Calculated properties

Task: estimate the PBEsol result for Mn-site Al in MnTe (manganese(II) telluride) (P6<sub>3</sub>/mmc, No. 194) (1 out of 18).
Answer: density of states N(E) averaged over approximately E<sub>F</sub> ± 0.4 eV 0.427 states/eV per atom, degree of spin polarisation around E<sub>F</sub> -2.79 %, net magnetic moment of the simulation cell (spin only) 5.189 Bohr magnetons and largest local spin magnetic moment μ<sub>spin</sub> 3.906 Bohr magnetons